DFT results

MEAM (force field) run on Ni4Co3Fe3 (#99), under uniaxial strain of -2% in the [001] direction finished: volume = 11.2 Å³ per atom
PBE run on Hf2GeSiS2 (P-4m2) finished: volume = 17.1 Å³ per atom
r2SCAN run on ordered W0.25Mo0.75C (#25), ε_biax = +1.6% in the (001) plane finished: lattice constant a = 2.869 Å, lattice constant b = 5.927 Å, lattice constant c = 5.002 Å, density = 10.14 g/cm³, mean distance to the nearest neighbour = 2.206 Å, shortest distance from C to its first shell of neighbours = 2.199 Å
PBE run on ScBN2 (#8), ε_biax = -1% in the (001) plane finished: lattice constant a = 14.74 Å, lattice constant b = 2.849 Å, lattice constant c = 5.794 Å, density = 3.597 g/cm³, mean distance to the nearest neighbour = 1.712 Å, shortest distance from B to its first shell of neighbours = 1.426 Å